| formula | case | method | remark | core-level Ru 3d5/2 binding-energy shift (relative to the substrate's own line) [eV] |
|---|---|---|---|---|
| bare RuAl(110) | surface Ru atom (bonded to H, 6 Al and 4 Ru; level with the adsorbate-free surface's top heavy atom) beside reacted SiHCl3 (split into Cl2Si (on Ru), H (on Ru) and Cl (on Al and Ru)), coverage 1.00 per nm² | PBEsol ΔSCF on r2SCAN+rVV10 geometries | its lab check passed, but had no case like this; other products may be lower | -0.07 |